With r2SCAN molecular dynamics, we obtain for one impact of a neutral 25 eV Cl atom on self-standing graphene sheet (incident along the normal, on a line that passes 1.10 Å from C at the top and 1.11 Å from C at the top, slab at 0 K, depths below the host's highest atom, negative above it) (remark: one trajectory, not a mean) a slab KE at t = 0.8 fs of 0.00 eV, a slab KE at t = 6 fs of 0.00 eV, a slab KE at t = 11.3 fs of 0.03 eV, a slab KE at t = 17.7 fs of 0.78 eV, a slab KE at t = 23.3 fs of 3.93 eV and a slab KE at t = 26.9 fs of 7.38 eV. With r²SCAN, we obtain for an O atom (bonded to 4 In; 2.73 Å from the defect) at interstitial H (charge -1; as a hydroxyl; nearest metals Zn at 2.4 Å, Zn at 2.4 Å, In at 2.6 Å, In at 2.7 Å and Zn at 2.7 Å) in amorphous In-Zn oxide (In:Zn = 1:2) (remark: not checked against measurements; a learned potential made the glass; it may ionize in a larger cell; metals trap two of the electrons, and in HSE06 such forms are almost never as stable as charge +1; includes a lasting rearrangement of the glass; without the cell's charged background, about 0.2 eV higher per unit of positive charge; with the core hole its sign may differ) an initial-state O 1s binding energy relative to the average for oxygen in the defect-free film of 0.04 eV and an initial-state oxygen 1s core-electron binding energy minus that of the same atom without the defect of -0.18 eV. With transition-state theory on PBE0-D3(BJ) on r2SCAN+rVV10 geometries, we obtain for one N2 molecule in glassy Y2Si2O7 (remark: not checked against measurements; a learned potential made the glass; uncertain by an order of magnitude or more; a real film may be far more permeable; in some cells a lower path may be missing) a lg P at 25 °C (permeability P in mol/(m·s·Pa), dilute permeant, median over 5 cells) of -73.1, a lg P at 200 °C (permeability P in mol/(m·s·Pa), dilute permeant, median over 5 cells) of -51.9, a lg P at 400 °C (permeability P in mol/(m·s·Pa), dilute permeant, median over 5 cells) of -41.1 and a lg P at 900 °C (permeability P in mol/(m·s·Pa), dilute permeant, median over 5 cells) of -30.1. With rev-vdW-DF2, we obtain for the reaction NiCp(NO)(g) + 3/2 chd(g) → Ni(s) + 3/2 C6H6(g) + CpH(g) + 1/2 N2(g) + H2O(g) (chd: 1,3-cyclohexadiene) (remark: this method missed its lab check, putting depositions too far uphill) a ΔE_rxn (electronic) of -2.63 eV, a Gibbs free energy change at 200 °C for gaseous reactants and products each at 1 bar of -3.70 eV, a Gibbs free energy change at 300 °C for gaseous reactants and products each at 1 bar of -3.91 eV and a Gibbs free energy change at 400 °C for gaseous reactants and products each at 1 bar of -4.11 eV. With rev-vdW-DF2, we obtain for the reaction SiBr2Cl2* → SiBr2Cl* + Cl* on Si-terminated ZrSi2(021) (axes c < a < b) (remark: DFT didn't follow the whole path) a d(Cl–Si) at the transition state for the bond being cleaved of 2.06 Å, a magnitude of the imaginary frequency at the transition state in the rigid-slab approximation of 68 cm⁻¹, a net QTAIM charge on the adsorbate in the transition state of -0.17 e and a ZPE correction to the forward barrier of -0.02 eV. With ωB97M-V//ωB97X-D3(BJ), we obtain for the product complex of the gas-phase abstraction Si(CH3)3(N(CH3)2) + F → Si(CH2)(CH3)2(N(CH3)2) + HF (doublet) (remark: not checked against measurements) a relative enthalpy at 298 K (vs. separated reactants) of -187.7 kJ/mol. Calculations on an In atom (with a share of the trapped electrons; neighbours O at 2.15, 2.28, 2.38 and 2.41 Å; nearest metal In at 3.02 Å; 3.02 Å from the defect) at interstitial H (charge -1; as a hydroxyl; nearest metals In at 2.8 Å, In at 2.8 Å, In at 3.0 Å, In at 3.0 Å and In at 3.2 Å) in non-crystalline In-Ga oxide of metal composition In:Ga = 2:1 with r²SCAN (remark: such values missed their lab check, which had only other elements; a learned potential made the glass; metals trap two of the electrons, and in HSE06 such forms are almost never as stable as charge +1; includes a lasting rearrangement of the glass) yield a ¹¹⁵In nuclear quadrupole coupling constant (C_Q) of -354 MHz and a quadrupolar asymmetry parameter ηQ of 0.30. With ωB97X-D3(BJ), we obtain for the reactant-side complex on the gas-phase abstraction pathway from SiH3N(CH3)2 + Br to SiH3N(CH2)(CH3) + HBr (doublet) an interatomic distance R(C-H) for the bond cleaved during the reaction of 1.10 Å, a bond order (Mayer) of the C–H bond broken on going from reactants to products of 0.95, a r(Br–H) for the bond made in the reaction of 3.19 Å and a Mayer bond order of the Br–H bond formed in the reaction of 0.00. With rev-vdW-DF2, we obtain for SiH3CH3 adsorbed on the mixed cobalt/silicon-terminated (100) face of CoSi already covered with 3.4 CO species per square nanometer (1.17 nm² cell) a closest Si(ads)–Co(surf) contact of 2.25 Å, a minimum Si-Si bond length between adsorbate and surface of 2.54 Å, a closest H(ads)–Co(surf) contact of 1.52 Å, a closest H(ads)–Si(surf) contact of 1.75 Å, a C–H bond distance in the adsorbate of 1.10 Å and a C–Si bond distance in the adsorbate of 1.87 Å. With r²SCAN, we obtain for O on C's site with added H near the interface of nitrided SiO2 on the polar faces of 4H-SiC (6.8 Å into the 4H-SiC from interface 1, the Si face, (0001), of 4H-SiC against nitrided SiO2) (remark: one site in one model; shallow levels aren't counted; the passivant doesn't stay bonded at the defect) a favoured charge state with the Fermi energy at the 4H-SiC VBM of 1 e and a q at EF = E_CBM (4H-SiC) of 0.00 e. With HSE, we obtain for Ni incorporated on the Si sublattice in Si2N2O (Cmc21, no. 36) (charge -1, spin 3/2, about C1 symmetry, nucleus: N with 2 Si at 1.68 Å and 1 Ni at 1.87 Å, 1.87 Å from the atom with the most spin) an isotropic ¹⁴N hfcc of 10.9 MHz, a ¹⁴N anisotropic hyperfine constant b (A∥ = a + 2b) of 2.16 MHz, a ¹⁴N nuclear quadrupole coupling constant of -1.65 MHz, an electric field gradient asymmetry parameter of 0.16, an integrated spin magnetization in the atom's Voronoi volume of 0.191 electrons and a l = 0 projected spin population in the atom's PAW sphere of 0.013 electrons. With PBEsol ΔSCF on r2SCAN+rVV10 geometries, we obtain for a surface Ti atom (bonded to 5 N, and to Br of the adsorbate; level with the adsorbate-free surface's top heavy atom; one of 4 alike) beside intact adsorbed SiBr4 on bare TiN(100) (coverage 0.86 per nm²) (remark: its lab check passed, but had no case like this; partly dissociated, with a bond stretched by over 18%; its calibration, in a metal, may not carry over; at best metastable, as a reacted form is lower) a Ti 2p3/2 core-level binding energy (CLBE, Fermi-level reference, aligned to one measured peak) of 454.90 eV. With HSE06-D3(BJ)//r2SCAN+rVV10, we obtain for the etch step (*Si)(*SiF)SiF2 + F(g) → (*SiF)SiF3 + *Si• (F• breaking the Si-Si back bond; once the site has reacted with 1 F2) on Si(110), with one F on each top Si atom (1.25 nm² cell) (remark: not checked against measurements) a product energy minus the sum of the isolated reactant energies of -4.00 eV and a product energy relative to the separated reactants at the best site found of -4.53 eV. With rev-vdW-DF2, we obtain for the elementary step HCOOH* → HCOO* + H* on the Ru(0001) surface precovered by 3.1 Me-amd nm⁻² (1.59 nm² cell, Me-amd: N,N'-dimethylacetamidinate) (remark: this method missed its lab check on clean surfaces' barriers; it binds differently on the clean surface; the clean surface's cell may differ in width) a transition-state energy relative to that on the clean surface, both referenced to the gas phase of 0.13 eV. Calculations on one impact of a neutral 25 eV Ar atom on α-quartz SiO2(0001) with 9.7 geminal silanols per nm² and an OH-for-F exchange density of 9.7 nm⁻² (incident along the normal, aimed at a point 0.1 Å from the highest Si atom, on a line that passes 0.91 Å from F 1.3 Å above the top and 0.10 Å from Si at the top, slab at 0 K, at the moment of the greatest force on the projectile) with r2SCAN molecular dynamics (remark: the total energy wasn't well conserved; one trajectory, not a mean) yield an Ek(projectile) of 15.19 eV. Calculations on an In atom (neighbours O at 2.09, 2.11, 2.22, 2.25, 2.27 and 2.47 Å; nearest metal Zn at 3.12 Å; 3.2 Å from the defect) at interstitial H (charge +1; as a hydroxyl; nearest metals In at 2.6 Å, Zn at 2.6 Å, In at 2.6 Å, In at 2.7 Å and In at 3.2 Å) in non-crystalline In-Zn oxide of metal composition In:Zn = 1:1 with r2SCAN ΔSCF (remark: not checked against measurements; a learned potential made the glass; without the cell's charged background, about 0.2 eV higher per unit of positive charge) yield a XPS chemical shift ΔEb of the In 3d level relative to its mean in the defect-free film of 0.18 eV. With RPBE-D3(0) on r2SCAN+rVV10 geometries, we obtain for one Cl atom on free-standing pristine monolayer 1H-MoS2 (remark: barely checked against measurements) a BE at the most stable site (vs. gas-phase atom, positive if bound) of 0.86 eV and an energy relative to ½ Cl2, at its deepest site of 0.44 eV. With HSE06 on r2SCAN geometries, we obtain for a Zn atom (neighbours O at 1.90, 1.90 and 1.96 Å; nearest metal Zn at 2.95 Å; 2.38 Å from the defect) at an O vacancy (charge +2; the missing O was bonded to 2 In and 1 Zn; nearest metals In at 2.1 Å, Zn at 2.4 Å, In at 3.0 Å, Zn at 3.0 Å and In at 3.2 Å) in non-crystalline In-Zn oxide of metal composition In:Zn = 2:1 (remark: such values missed their lab check; a learned potential made the glass; includes a lasting rearrangement of the glass) a ⁶⁷Zn C_Q of 47.9 MHz and a quadrupolar asymmetry parameter ηQ of 0.56. With r²SCAN, we obtain for Ru substituting for Al at the coincidence interface of NiAl(110) with Ta-terminated WC-type TaN(0001) (substituting on the most compressed Al site, one solute atom per 1.51 nm², matched at 13:20 surface cells, rotated by 16.1°, TaN strained by 1.5% and -0.6%) (remark: not checked against measurements; an idealized interface, with no sites tried inside the TaN) a solute binding energy relative to a substitutional site in bulk NiAl, negative if bound of -0.49 eV. Calculations on the Mg-Cu pair (Mg_{Hf}–Cu_{i}) in baddeleyite-type HfO2 (charge +2, spin 1/2, about C1 symmetry, nucleus: Cu with 4 O at 1.81 to 1.84 Å, 1 Mg at 2.49 Å and 1 Hf at 2.65 Å, part of the defect, 3.57 Å from the atom with the most spin) with PBEsol on HSE06 geometries (remark: transition-metal guests' couplings missed their lab check) yield an isotropic hyperfine coupling constant a_iso for ⁶³Cu of -11.0 MHz and an axial hyperfine parameter b of copper-63 (A∥ = a_iso + 2b) of 3.15 MHz. Calculations on a free-standing 0.46 nm diameter [100] nanowire of W2N (I41/amd) (6 atoms per repeat, as W4N2, 300 K, current along the wire) with PBEsol + non-self-consistent spin-orbit coupling on rescaled r2SCAN geometries (remark: not checked against measurements; run without spin, though it may be magnetic) yield a ballistic conductance of 2.52 G₀, a Sharvin conductance per unit area of 1.17 ×10¹⁵ S/m², a ballistic conductance per area normalized to the bulk value of 1.31 and a bulk-normalized conductivity (CRTA, same τ as bulk) of 1.42. With optB88-vdW//rev-vdW-DF2, we obtain for H loss from adsorbed Mo(NH2)(PF3)4 to give Mo(NH)(PF3)4* and H* on β-Mo2N(001) with Mo/N termination (remark: this method puts whole depositions too far uphill; a bond is so stretched that an adsorbate may be little more than its pieces) a reaction energy with each species adsorbed separately of -0.01 eV. With r2SCAN-D4//ωB97X-D3(BJ), we obtain for the reactant complex of the gas-phase protolysis RuOF4 + (CH3)3CNH2 → RuO((CH3)3CNH)F3 + HF (singlet) (remark: not checked against measurements) a relative enthalpy at 298 K (vs. separated reactants) of -125.0 kJ/mol. With HSE, we obtain for Cr incorporated on the Hf sublattice in ordered Hf0.5Zr0.5O2 (Pc, no. 7) (polar orthorhombic phase, Hf and Zr in alternate (001) planes, charge -2, spin 2, about C1 symmetry, nucleus: O with 1 Hf at 2.04 Å and 2 Zr at 2.04 to 2.14 Å, 2.66 Å from the atom with the most spin) a local p-channel spin population (PAW-sphere projection) of 0.007 electrons. Calculations on an ordered monolayer of the thiol C18H38S (R-SH → RS* + H*, R = octadecyl, H* on a surface anion) on adsorbate-free β-phase Ga2O3(010) (4.37 molecules per nm², 3 per cell) with rev-vdW-DF2 (remark: this kind of calculation missed its lab check; such tilts were far too large) yield a mean polar angle of the tail axes w.r.t. the surface normal of 38.3 deg. With ωB97M(2) with measured sublimation enthalpies, we obtain for the reaction W((CH3)3CN)2(N(CH3)2)2(g) + CH3CH(CH3)OH(g) → W(s) + 2 CH3C(CH3)NH(g) + CH3C(CH3)O(g) + 2 CH3NCH2(g) + 2 CH4(g) (remark: the same calculation in ωB97M-V missed its lab check) an enthalpy of reaction at 298 K of 3.07 eV. Calculations on a C atom (in C8H21N2Si; bonded to 2 H, C and N; one of 4 alike) of reacted SiH2(NEt2)2 (split into C8H21N2Si (on N and Si) and H (on Si)) on bare β-Si3N4(0001) (coverage 0.67 per nm²) with HSE06 ΔSCF on r2SCAN+rVV10 geometries (remark: not checked against measurements; the surface is metastable, as it has a lower form; other products may be lower) yield a core-level C 1s binding-energy shift relative to C bonded to 2 H, N and C in gaseous SiH2(NEt2)2 of 0.63 eV. Calculations on the protonolysis reaction Si(OCH3)(OH)3(g) + H2O(g) → Si(OH)4(g) + CH3OH(g) with transition-state theory with Eckart tunneling on PW6B95-D3(BJ)//ωB97X-D3(BJ) (remark: the same calculation in ωB97M-V missed its lab check on rates) yield a log10 of the bimolecular rate constant in cm³/(molecule·s) at 100 °C (high-pressure limit) of -25.7, a log10 of the bimolecular rate constant in cm³/(molecule·s) at 200 °C (high-pressure limit) of -23.4, a log10 of the bimolecular rate constant in cm³/(molecule·s) at 300 °C (high-pressure limit) of -21.9 and a log10 of the bimolecular rate constant in cm³/(molecule·s) at 400 °C (high-pressure limit) of -20.8. With harmonic transition-state theory on optB88-vdW//rev-vdW-DF2, we obtain for the reaction CuCl* + Al* → AlCl* + Cu* on Al/Cu-terminated θ-CuAl2(101) (remark: the same calculation in rev-vdW-DF2 missed its lab check on barriers) a log10 of the forward rate constant in s⁻¹ at 200 °C, per site at unit coverages of 8.9, a log10 of the forward rate constant in s⁻¹ at 300 °C, per site at unit coverages of 9.6, a log10 of the forward rate constant in s⁻¹ at 400 °C, per site at unit coverages of 10.0 and a log10 kb (s⁻¹ per site, unit coverages) at 300 °C of 7.6. Calculations on rock-salt GaN co-doped with 8.33 at.% Li and 16.7 at.% Zr (cation basis) (stress-free, one quasi-random Ga36Zr8Li4N48 cell) with r2SCAN+rVV10 yield a cell volume divided by the number of cation sites of 19.98 Å3. Calculations on the ligand transfer F* + In(CH3)3 → CH3* + InF(CH3)2, which hands CH3 to a top Zr atom (originally bonded to 6 F) on β-ZrF4(100) slab (1.54 nm² cell) with r2SCAN+rVV10 (remark: not checked against measurements) yield a ΔE_ads before reaction (negative if bound) of -1.17 eV, an overall reaction energy, separated reactants to separated products of 1.03 eV, an energy of the adsorbed product state with respect to the separated reactants of -1.05 eV and a desorption energy of the gaseous reaction product of 2.08 eV. With PBEsol on HSE06 geometries, we obtain for the Al-C pair (Al_{Si}–C_{Si}) in 4H-SiC (4H polytype, charge 0, spin 1/2, on the quasi-cubic site of Si and the quasi-cubic site of Si, about C1 symmetry, nucleus: Al with 4 C at 1.95 to 2.16 Å, part of the defect, 2.16 Å from the atom with the most spin) (remark: the isotropic part lacks core polarization) a ²⁷Al Fermi contact coupling A_iso of -13.2 MHz and a b(²⁷Al) = (A∥ − A_iso)/2 of 7.00 MHz.